Calculated properties

HSE06 hybrid DFT run on cubic gallium phosphide, Mn_Ga center, charge 0, spin 2, about C3v symmetry, nucleus: Ga with 4 P at 2.36 to 2.37 Å, 3.82 Å from the atom with the most spin, mean of 3 alike (remark: the isotropic part lacks core polarization) finished: principal ⁶⁹Ga hyperfine value (smallest in size) = 13.8 MHz, principal ⁶⁹Ga hyperfine value (middle in size) = 14.8 MHz, principal ⁶⁹Ga hyperfine value (largest in size) = 15.1 MHz
rev-vdW-DF2 run on (CH₃)₂NNH₂ on NH-precovered Mo(110) (10.7 NH/nm²), supercell area of 1.12 nm² finished: longest C-N bond length within the adsorbate = 1.46 Å, N-N bond length within the adsorbate = 1.43 Å
PBEsol ΔSCF on r2SCAN+rVV10 geometries run on bare β-Si3N4(0001), C atom (in C5H7O2; bonded to O and 2 C, and to N of the surface; one of 2 alike) of reacted acetylacetone (enol) (split into C5H7O2 (on N and Si) and H (on N)), coverage 0.67 per nm² (remark: not checked against measurements; the surface is metastable, as it has a lower form; other products may be lower) finished: core-level C 1s binding-energy shift (relative to C bonded to O and 2 C in gaseous Hacac, C-O 1.25 Å, C-C 1.43 to 1.50 Å) = 0.34 eV
r2SCAN meta-GGA run on theta-alumina, V_O center, at the O site with 3 Al neighbors (average distance 1.79 Å), spin moment 1 μB in the +1 charge state and 0 μB in the 0 charge state, with the +1 charge state in a metastable structure (remark: one charge is never the lowest (negative U); from an extrapolated curve; such barriers missed their lab check, and real ones can be far lower) finished: classical capture barrier from the configuration-coordinate curves (hole capture at charge 0) = 0.04 eV
optB88-vdW//rev-vdW-DF2 run on surface step SiH₃CH₃* → CH₃* + SiH₃* on Si-terminated tetragonal WSi₂(112) with a preadsorbed W coverage of 18.5 nm⁻², supercell area of 1.24 nm² (remark: the same calculation in rev-vdW-DF2 missed its lab check on clean surfaces' barriers; an adsorbed state may be short-lived; the layer is metastable; only an estimate, as no saddle converged; further bonds break past the saddle) finished: reverse activation barrier from the separately adsorbed products = 0.93 eV
r2SCAN meta-GGA run on N at the symmetric Σ5 (310)[001] tilt GB in W (bcc), interstitial solute, areal density 1.26 nm⁻² finished: shortest N-W distance = 2.00 Å, Bader charge of the N solute = -1.54 e, expansion normal to the boundary, relative to the clean one = 0.08 Å
ωB97X-D3(BJ) run on the reactant complex of the gas-phase ligand exchange Ir(acac)3 + BH3 → IrH(acac)2 + BH2OC(CH3)(CHC(CH3)(O)), singlet; acac: acetylacetonate finished: Ir-O distance (bond that the reaction breaks) = 2.03 Å, Ir-O Mayer bond order (bond that the reaction breaks) = 0.89, B-H distance (bond that the reaction breaks) = 1.20 Å, B-H Mayer bond order (bond that the reaction breaks) = 0.94, Ir-H distance (bond that the reaction forms) = 3.06 Å, Ir-H Mayer bond order (bond that the reaction forms) = 0.00
r2SCAN+rVV10 run on single Ge adatom on Ge(100)-(2×1), with one H on each dimer atom finished: distance to the nearest Ge atom (at its lowest site) = 2.45 Å, height above the clean surface's outermost atom (at its lowest site) = 0.12 Å, Bader charge (at its lowest site) = 0.23 e, magnitude of its Hirshfeld spin moment (at its lowest site) = 0.00 μB
r2SCAN on r2SCAN+rVV10 geometries run on C-type (bixbyite) Y₂O₃(111) without adsorbates, O atom (in C5HF6O2; bonded to C, and to 2 Y of the surface) of reacted hexafluoroacetylacetone (enol) (split into C5HF6O2 (on Y) and H (on O)), adsorbed at an areal density of 0.52/nm² (remark: other products may be lower; less sure, as electrons probably drifted into a level that the hole pulls down) finished: Bader charge of O (with the core hole, counting its charge) = -0.75 e, adsorbate's gain of Bader electrons with the core hole (which overstates the charge transfer) = 0.27
r2SCAN+rVV10 run on sixfold-coordinated site on ScF₃(100), reaction Sc* + 3 F* + SiI4(g) → Sc vacancy + ScF2I(g) + SiFI3(g) at a top Sc atom (originally bonded to 6 F), 1.62 nm² supercell (remark: this method missed its lab check on which materials etch; includes a rearrangement of the surface; the vacancy's form may be peculiar to r2SCAN+rVV10) finished: overall reaction energy per atom removed = 4.16 eV
DFT-LDA run on bilayer of MoSiGeN4 (N-Si-N-Mo-N-Ge-N from the bottom) on MoSi2N4 in AbBcBbA BcCaCcB stacking, stacking sequence read from the bottom up, capital letters denote anions, lattice-matched by strain (remark: not checked against measurements) finished: valence band maximum relative to the vacuum above = -5.875 eV, conduction band minimum relative to the vacuum above = -4.490 eV
GGA-PBEsol run on antipolar Hf₀.₅Zr₀.₅O₂ (orthorhombic, Pbca, No. 61) with cation-site occupancies of 6.25% Al and 6.25% Gd and a compensating O-site vacancy fraction of 3.12%, relaxed lattice parameters and positions (zero stress), one Hf₁₄Zr₁₄Al₂Gd₂O₆₂ SQS, no configurational averaging (remark: not checked against measurements; 4f levels left out) finished: calculated band gap (counting any defect levels) = 3.85 eV
LAK on r2SCAN geometries run on amorphous oxide of In and Zn in the atomic ratio 5:1, O atom (neighbours In at 2.04 Å (which has 3 O), In at 2.07 Å (6 O), In at 2.17 Å (6 O); 4.67 Å from the defect) at an O vacancy holding one H (charge 0; as H on metal; the missing O was bonded to 4 In; nearest metals In at 1.8 Å, In at 2.4 Å, In at 2.7 Å, In at 2.7 Å and Zn at 3.4 Å) (remark: a learned potential made the glass; it may ionize in a larger cell; this form is never the stable one in HSE06) finished: net s spin on the atom (in its PAW sphere) = 0.004 electrons, net p spin on the atom (in its PAW sphere) = 0.061 electrons
r2SCAN meta-GGA run on H interstitial in amorphous Sn-Zn-O (Sn:Zn = 1:1), q = +1, hydroxyl site: O coordinated by Sn (2.02 Å), Sn (2.12 Å), next O 1.39 Å away from H (remark: a learned potential made the glass; this method's wavenumbers just missed their lab check) finished: harmonic O-H stretch wavenumber = 2252 cm-1, O-H bond length = 1.043 Å, Bader charge of H = 0.65 e
harmonic transition-state theory on optB88-vdW//rev-vdW-DF2 run on dissociation of adsorbed Al(CH₃)₃Br into adsorbed Al(CH₃)₂Br and CH₃ on the Al-terminated (110) surface of D0₂₃ ZrAl₃ (remark: the same calculation in rev-vdW-DF2 missed its lab check on barriers; further bonds break past the saddle) finished: log10 of the forward rate constant in s⁻¹ (200 °C) = 8.5, log10 of the forward rate constant in s⁻¹ (300 °C) = 9.1, log10 of the forward rate constant in s⁻¹ (400 °C) = 9.6, log10 of the backward rate constant in s⁻¹ (300 °C, per site at unit coverages) = 5.6
HSE06 on r2SCAN geometries run on Ga₂O₃ in the amorphous state, O atom (neighbours Ga at 1.83 Å (which has 4 O), Ga at 1.91 Å (5 O), Ga at 2.05 Å (5 O); 2.73 Å from the defect) at an O vacancy holding one H (charge 0; as H on metal; the missing O was bonded to 4 Ga; nearest metals Ga at 1.7 Å, Ga at 2.2 Å, Ga at 2.2 Å, Ga at 2.3 Å and Ga at 3.4 Å) (remark: not checked against measurements; a learned potential made the glass; this form is never the stable one in HSE06) finished: isotropic ¹⁷O hyperfine coupling = -93.0 MHz, principal ¹⁷O hyperfine value (smallest in size) = -85.0 MHz, principal ¹⁷O hyperfine value (middle in size) = -85.0 MHz, principal ¹⁷O hyperfine value (largest in size) = -109 MHz